| Formula | Symmetry | Theory | Remark | net spin moment [Bohr magnetons per atom] |
|---|---|---|---|---|
| BiNiO(AsO4) | P-1 | r²SCAN+U | - | 0.00 |
| LaPtSi | I41md | r²SCAN | - | 0.00 |
| Sc4SiS2 | Cmc21 | r²SCAN | - | 0.00 |
| DyPtAl | Pnma | r²SCAN | 4f moments left out | 0.00 |
| Zr6Ni20P13 | P-6 | r²SCAN | - | 0.00 |
| MgZr(BO3)2 | R-3 | r²SCAN | - | 0.00 |
| Li2MgH4 | P4122 | r²SCAN+rVV10 | - | 0.00 |
| CaWO4 (calcium wolframate) | P2/c | r²SCAN | - | 0.00 |
| CaIF | P4/nmm | r²SCAN | - | 0.00 |
| V3O6(AsO4) | P-4m2 | r²SCAN+U | - | 0.00 |
| Sc3MgCd4 | I4/mmm | r²SCAN | - | 0.00 |
| LiCu2PS4 | I-42m | r²SCAN | - | 0.00 |